Calculated properties

[r²SCAN+U+rVV10] NiCo2SnO6 (space group P-1): density = 6.32 g/cm^3, E_compound − E_competing phases = 97 meV per atom
[r²SCAN+rVV10] P3Ru2Ti (space group #62): density = 6.75 g/cm^3, E_compound − E_competing phases = 98 meV per atom, E_coh = 5.64 eV per atom, density of states at the Fermi level = 0.29 per eV per atom